At the PBEsol ΔSCF on r²SCAN+rVV10 geometries level, a surface In atom (bonded to 3 P, and to O of the adsorbate; 2.3 Å below the adsorbate-free surface's top heavy atom; one of 2 alike) beside reacted O3 (split into 3 × O (on In and P)) on bare, unpassivated (110) InP (surface coverage 0.68 nm⁻²) (remark: its lab check passed, but had no case like this; its calibration, in a metal, may not carry over; other products may be lower) shows a BE(In 3d5/2) relative to E_vac of the surface prior to adsorption (single-line experimental calibration) of 449.16 eV.
According to PBEsol on r²SCAN geometries, the mean line of the regular O atoms 3 to 5.5 Å from the metal in the orthorhombic Hf0.5Zr0.5O2 in a stack of o-phase Hf0.5Zr0.5O2 MIM stack with TiN(111) as both electrodes (remark: one small model of the interface) has a standard deviation of the initial-state O 1s core-level shift across atoms of 0.22 eV.
According to r2SCAN, B in the Mo Σ17 (530)[001] symmetric tilt GB (bcc) (segregation site: most compressed Mo, boundary area per solute atom = 0.87 nm²) (remark: this method missed its lab check) has an E_seg relative to an interstitial site in bulk Mo (negative if bound) of -1.55 eV.
At the r²SCAN + SOC level, L12 MgAg3 [No. 221] (remark: not checked against measurements) shows a ρ₀λ figure of merit in the constant-mean-free-path approximation of 8.64 ×10⁻¹⁶ Ω m².
According to r2SCAN, vacancy-mediated migration of Ru in divanadium nitride [No. 162] (on the V sublattice, in a pair with one V vacancy) (remark: not checked against measurements; a lower path may be missing; activation energies built on it missed their lab check) has an activation energy for migration within the (001) plane of 2.61 eV, an upper bound on the migration barrier for three-dimensional diffusion of 3.36 eV and a highest saddle-point energy for solute jumps, relative to the most stable solute–vacancy pair of 2.53 eV.
At the harmonic transition-state theory on rev-vdW-DF2 level, the reaction Mo(CH3C(CH2)(CH3)N)* → Mo* + CH3C(CH2)(CH3)N* on Si-terminated hexagonal MoSi2(10-11) (remark: this method missed its lab check on barriers; the saddle has no imaginary mode on a rigid slab; the surface itself rearranges; the barrier may be too low, as DFT didn't follow the whole path; a much lower path may exist) shows a log₁₀ of the forward rate constant k_f (s⁻¹) at 200 °C of -4.9, a log₁₀ of the forward rate constant k_f (s⁻¹) at 300 °C of -1.9, a log₁₀ of the forward rate constant k_f (s⁻¹) at 400 °C of 0.2 and a log₁₀(k_−1/s⁻¹), reverse step, per site with θ = 1 for each reacting adsorbate, T = 300 °C of 5.0.
According to r²SCAN+rVV10, an inhibitor layer of butylamine (bound by BuNH2 → C4H10N* + ½ H2) on clean ruthenium (0001) surface (lateral cell area: 1.57 nm²) (remark: this method missed its lab check on layers' densities and losses) has a ΔE_rxn per added molecule, 0 → 0.6 nm⁻² of -1.46 eV, a ΔE_rxn per added molecule, 0.6 → 1.3 nm⁻² of -1.19 eV, a ΔE_rxn per added molecule, 1.3 → 1.9 nm⁻² of -1.07 eV, a ΔE_rxn per added molecule, 1.9 → 2.5 nm⁻² of -0.74 eV and a ΔE_rxn per added molecule, 2.5 → 3.2 nm⁻² of -0.21 eV.
At the LAK + Boltzmann transport level, Al-terminated Os2Al3-type Os2Al3(001) with a flat, clean surface (cut leaving the top layer 1.26 Å over a (Os) layer, smallest surface repeat unit) (remark: the same calculation in r2SCAN missed its lab check on pure metals) shows a fraction of drift momentum lost in surface scattering, 1 - p (0 if specular) of 0.008, a one surface's contribution to (ρ − ρ_0)d in a thick film of 0.09 μΩ cm nm, a diffuse scattering fraction 1 - p before relaxation (0 for specular scattering) of 0.003 and a thickness-normalized surface resistivity contribution, Δρ·t per surface, thick film, hypothetical perfectly diffuse surface of 11.24 μΩ cm nm.
At the r²SCAN with HSE06 band edges level, Cl at the O position in PZT 50/50 [No. 160] (occupying the 9b position with 1 Ti and 1 Zr neighboring it at an average of 2.05 Å, atoms exchanged with the pure elemental phases) (remark: not converged with the cell's size; not checked against measurements) shows a formation energy with the Fermi level at midgap of 2.10 eV and a ground-state defect charge for E_F − E_V = E_g/2 of 1 e.
At the r2SCAN level, O vacancy in amorphous In–Ga–Zn–O with a cation ratio In:Ga:Zn of 2:1:1 (171-atom cell, configuration 1, Fermi energy at the conduction band edge, ½O2 reference) (remark: a learned potential made the glass; not checked against measurements; corrected for the glass's own relaxation) shows a formation energy of the energetically most favourable site, charge +2 of 1.75 eV.
According to ωB97M-V//ωB97X-D3(BJ), the gas-phase dissociation Ir(Me-amd)(CO)2 → Ir(CO)2 + Me-amd (Me-amd: N,N'-dimethylacetamidinato) (remark: not checked against measurements) has a dissociation energy at 0 K of 4.18 eV.
At the HSE06 on r²SCAN+rVV10 geometries level, a 5-layer stack of BN in Ab Bc Ca Bc Cb stacking (sites lettered from the bottom, anions in capitals) (remark: not checked against measurements) shows an E_CBM(M) − E_vac (top side) of -1.002 eV, a proportion of the conduction-band-edge state localised in layer 1 from the bottom of 7 %, a proportion of the conduction-band-edge state localised in layer 2 from the bottom of 19 %, a proportion of the conduction-band-edge state localised in layer 3 from the bottom of 47 %, a proportion of the conduction-band-edge state localised in layer 4 from the bottom of 21 % and a proportion of the conduction-band-edge state localised in layer 5 from the bottom of 6 %.
At the LAK on r²SCAN geometries level, an In atom (bonded to 6 O; 2.66 Å from the defect) at interstitial H (charge +1; as a hydroxyl; nearest metals Ga at 2.4 Å, In at 2.4 Å, In at 2.7 Å, Zn at 2.8 Å and Zn at 3.0 Å) in amorphous In-Ga-Zn oxide (In:Ga:Zn = 2:1:2) (remark: such values missed their lab check, which had only other elements; a learned potential made the glass; the sign means little, as η is near 1) shows a C_Q(¹¹⁵In) of -137 MHz.
At the r²SCAN+rVV10 level, a 4-atom Re cluster on monolayer WSe2 (unreacted with the surface) (remark: this method missed its lab check) shows an energy of the heaped or upright form less the flat-lying form of -0.40 eV.
At the r²SCAN+rVV10//rev-vdW-DF2 level, *Al(C2H5)2Cl → *Al(C2H5)2 + *Cl on Al3Ti(110) (Al-terminated) (remark: the same calculation in rev-vdW-DF2 missed its lab check; only an estimate, as no saddle converged; the top lies below the separated reactants or products) shows a forward barrier E_a,fwd, referenced to the adsorbed reactant of -0.04 eV and an E_a,app (from the gas-phase reactant) of -1.37 eV.
At the PBEsol level, diffusion of F-site Cl via F vacancies in α-calcium fluoride (path: the lowest for long-range travel, charge +1) (remark: not checked against measurements) shows a lowest principal component of the activation elastic dipole tensor, transition state minus the orientation average of the ground state (positive if the crystal expands) of -0.8 eV, a second-largest eigenvalue of the migration dipole tensor P_sad − ⟨P_gs⟩, ground state averaged over its orientations, positive sign for dilation of 0.9 eV and a maximum eigenvalue of the elastic dipole difference P_saddle − ⟨P_gs⟩, with ⟨ ⟩ the average over orientations (positive = expansive) of 6.2 eV.
At the ωB97M-V//r²SCAN+rVV10 level, the reaction Ru(tmm)(CO)3 → Ru(tmm)(CO)2* + CO (Ru(tmm)(CO)3 = tricarbonyl(trimethylenemethane)ruthenium) at a full inhibitor layer of butanoic acid (bound by nPrCOOH + NH2* → C4H7O2* + NH3; 4.3 per nm²), less one molecule per cell, on a-Si3N4 with 4.3 NH2/nm² and 4.3 NH/nm² (lateral cell area: 1.16 nm²) (remark: not checked against measurements; its edge-sharing tetrahedra may be unusually reactive; one patch of a glass that a learned potential made; the slab has a lower form) shows an apparent activation energy relative to the separated reactants of 1.36 eV, a ΔE‡ (from the adsorbed state) of 2.02 eV, an inhibitor-induced shift in transition-state energy (inhibited minus uninhibited surface, each at its best site) of 0.51 eV, a reaction energy from the separated reactants to the adsorbed products of 0.53 eV and a ΔE, separated reactants → separated products of 0.63 eV.
According to r²SCAN+rVV10//rev-vdW-DF2, the reaction Al(N(CH3)2)2I* → Al(N(CH3)2)2* + I* on Al-terminated Al3Ta(110) (remark: the same calculation in rev-vdW-DF2 missed its lab check; the top lies below the separated reactants or products) has a forward barrier E_a,fwd, referenced to the adsorbed reactant of 0.53 eV and an E_a,app (from the gas-phase reactant) of -2.88 eV.
At the rev-vdW-DF2 level, Ta(CH3C(CH2)(CH3)N) adsorbed on N-terminated ε-TaN(10-11) shows a smallest bond length between Ta of the adsorbate and N of the surface of 1.98 Å, a shortest bond from adsorbate Ta to surface Ta of 2.76 Å, a smallest bond length between C of the adsorbate and Ta of the surface of 2.33 Å, a smallest bond length between H of the adsorbate and Ta of the surface of 2.16 Å, a smallest bond length between N of the adsorbate and Ta of the surface of 2.25 Å and a longest C–C bond in the adsorbed species of 1.57 Å.
At the HSE06-D3(BJ)//r²SCAN+rVV10 level, the reaction In (second layer) + Ge (top layer) → In (top layer) + Ge (second layer) (direct exchange between the top two layers; the two bonded atoms swap places directly, with no adatom or vacancy to help) on clean Si(001)-(2×1) surface with Ge as the topmost atomic layer (2.36 nm² slab cell) (remark: not checked against measurements) shows an activation energy E_a of 0.81 eV.
At the LC-ωPBE-D3(BJ)/SMD//B3LYP-D4 with no outer waters level, the aqueous conversion of [Al(C2H5NO2)(OH)(H2O)4]²⁺ (octahedral, singlet, ligand bound by 1 carboxyl O, protonated at amine N) to [Al(C2H5NO2)(OH)(H2O)3]²⁺ (trigonal bipyramidal, singlet, ligand bound by 1 carboxyl O, protonated at amine N) (balanced by liquid water; ligand, in any protonation state: glycinate) (remark: not checked against measurements) shows a standard Gibbs energy difference (products − reactants) at 25 °C of 17.3 kJ/mol.
According to HSE06, a substitutional As impurity neighboring N in an interstitial position in silicon (charge +1, spin 1/2, about C1 symmetry, nucleus: Si with 4 Si at 2.36 to 2.45 Å, 5.67 Å from the atom with the most spin) (remark: this charge is never the stable one; the isotropic part lacks core polarization) has a smallest-magnitude principal value of the ²⁹Si hyperfine tensor of -80.4 MHz, a middle principal silicon-29 HFC value by magnitude of -81.3 MHz and a largest-magnitude principal value of the ²⁹Si hyperfine tensor of -102 MHz.
According to r2SCAN, self-trapped holes (a peroxide at charge +2) in amorphous In-Ga-Zn oxide (In:Ga:Zn = 4:2:3) (on atoms within a few Å of an O site at the top of the valence band, originally bonded to Zn at 1.91 Å, In at 2.11 Å, In at 2.12 Å) (remark: a learned potential made the glass; not checked against measurements, and a related check on crystals missed; one site in one model; the holes would rather be in the valence band) has a transition level (0/2+) below E_c of 1.27 eV and a transition level (0/2+) above E_v of -0.15 eV.
At the HSE06-D3(BJ)//r²SCAN+rVV10 level, the reaction Ru(tmm)(CO)2* + H2 → Ru(tmm)(CO)(H2)* + CO on AlN(0001), with NH2 on three in four of the top Al atoms and NH3 on the rest, carrying the product of Ru(tmm)(CO)3 → Ru(tmm)(CO)2* + CO (lateral cell area: 1.00 nm²) (remark: not checked against measurements; the adsorbed and transition states count from slightly different forms of the surface; the polar slab has an unscreened field; the precursor's own reaction is doubtful; the reference surface relaxed to a lower form) shows a ΔE‡ (from the adsorbed state) of 2.08 eV.
At the rev-vdW-DF2//r²SCAN+rVV10 level, SiH2I2 adsorbed on bare β-Ga2O3(010) (coverage 0.73 per nm², reacted: split into SiH2 (on O) and 2 × I (on Ga), 2 I-Si bonds opened) (remark: not checked against measurements; the surface is metastable, as it has a lower form; other products may be lower) shows an energy of reactive adsorption from the gas phase, negative for exothermic adsorption of -4.56 eV.
According to rev-vdW-DF2 on r²SCAN+rVV10 geometries, one Fe atom on free-standing pristine monolayer 1T-PtSe2 (remark: the same calculation in r2SCAN+rVV10 missed its lab check) has an E_b at the lowest-energy site, relative to the free atom (positive = bound) of 2.99 eV.
According to PBEsol ΔSCF on r²SCAN+rVV10 geometries, an O atom (in C3H5O; bonded to C, and to Si of the surface; accepting an H bond from O) of reacted EtCOOH (split into C3H5O (on Ni and Si) and OH (on Si)) on pristine (010) facet of Pnma NiSi (smallest lattice constant b) (surface coverage 0.89 nm⁻²) (remark: not checked against measurements; the thin slab distorts; the surface is metastable, as it has a lower form; other products may be lower) has a core-level O 1s binding-energy shift (relative to O bonded to C in gaseous EtCOOH, after adding the adsorbate-free surface's work function) of -1.83 eV.
At the transition-state theory on optB88-vdW//r²SCAN+rVV10 (no better than guessing on published processes) level, the initial uptake of MoCl5 after the inhibitor acetylacetone (enol) (100 Pa; a full layer wherever it stays) on clean Mo(110) vs. amorphous SiO2 with 4.1 OH/nm² (gas-phase precursor at a pressure of 10 Pa) (remark: r2SCAN+rVV10 missed its lab check on sticking probabilities; first steps on ideal surfaces, not a film's selectivity; one patch of a glass that a learned potential made; the limits are for a further step that takes 1 s or no time; the slab has a lower form; this approach missed its lab check on selectivity; uptake on Mo(110) is rough; uptake on SiO2 may be too low) shows a lower bound on log10 of the ratio of uptake rates, Mo(110) to SiO2, at 250 °C of -4.6, a lower bound on log10 of the ratio of uptake rates, Mo(110) to SiO2, at 400 °C of -7.3, a lower bound on log10 of the ratio of uptake rates, Mo(110) to SiO2, at 550 °C of -8.6, an upper bound on log10 of the uptake-rate ratio, Mo(110) to SiO2, at 250 °C of 0.0, an upper bound on log10 of the uptake-rate ratio, Mo(110) to SiO2, at 400 °C of -1.3 and an upper bound on log10 of the uptake-rate ratio, Mo(110) to SiO2, at 550 °C of -1.2.
At the r²SCAN+rVV10 on rescaled rev-vdW-DF2 geometries level, aluminum replacing one host atom in the outermost plane of the copper (111) surface (remark: the same calculation in rev-vdW-DF2 missed its lab check on pure metals) shows an Al_Cu defect formation energy with chemical potentials from solid Al and solid Cu of -0.89 eV and a segregation energy relative to the equivalent site 4.1 Å below the surface (negative if this site is favored) of -0.17 eV.
At the rev-vdW-DF2 level, the band of the umbrella of CH3 bonded to Si (2 modes per cell) at the reacting site after the step O-H* + SiMe2(NMe2)2 → O-SiMe2(NMe2)* + HNMe2 on OH-terminated α-Al2O3(0001) with 15.3 bridging OH nm⁻² (lateral cell size 1.4 nm²) (remark: not checked against measurements; the product may have lower forms) shows an infrared intensity I_⊥ (per cell, field perpendicular to the surface plane) of 17 km/mol.
According to ωB97M-V/SMD//B3LYP-D4, the aqueous cleavage of the Si-Si bond of Si(OH)3-SiH2BH3⁻ (a cluster model of boron-doped silicon) by F⁻ (explicit solvation by 3 further H2O, 1 mol dm⁻³ etchant, by an associative mechanism) (remark: this method missed its lab check; the change with temperature is unreliable; continuum solvation is poor at so high a charge) has a Gibbs energy of activation at 80 °C taken as the largest increase from the reactants or any preceding minimum of 126.3 kJ/mol and a decadic logarithm of the Eyring–Polanyi rate per bond in s⁻¹ at 80 °C with etchant at 1 mol dm⁻³ of -5.8.
According to ωB97M-V/SMD//B3LYP-D4 with no outer waters, aqueous [Zr(NO2)(OH)3(H2O)2] (distorted octahedral, singlet, ligand bound by 1 O; ligand, in any protonation state: nitrite) has a Wiberg bond index (WBI) for Zr–O(ligand) of 0.36, a minimum Zr–OH Wiberg bond order of 0.86, a maximum Zr–OH Wiberg bond index of 0.90, a lowest Zr–O(H2O) WBI of 0.28 and a Zr–H₂O Wiberg bond order (highest value) of 0.33.